First-principles data

formula & space group & theory & net magnetic moment μ [Bohr magnetons per atom] \\
\hline
CsV$_{2}$HS$_{2}$ & Cmcm, No. 63 & r2SCAN+rVV10 & 0.00 \\
PdTeS & P212121 & r2SCAN+rVV10 & 0.00 \\
Sc$_{3}$VH$_{8}$ & Pm$\bar{3}$m, No. 221 & r²SCAN & 0.00 \\
Ti$_{4}$H$_{5}$ & R$\bar{3}$m, No. 166 & r²SCAN & 0.09 \\
NaBiTi2O6 & Cmc21 & r2SCAN+rVV10 & 0.00 \\
BiMgO$_{2}$Br & Amm2, No. 38 & r2SCAN+rVV10 & 0.00 \\
Mo$_{6}$Mn$_{6}$P$_{7}$ & P$\bar{6}$, No. 174 & r²SCAN & 0.06 \\
Nb$_{2}$CCl$_{2}$ & R$\bar{3}$m, No. 166 & r2SCAN+rVV10 & 0.00 \\